Simulation summary

- ordered Al0.125In0.25Ga0.625As in #8: DFT-LDA (remark: doubtful: the gap is so narrow that the bands may be inverted) effective mass of electrons 0.02 m₀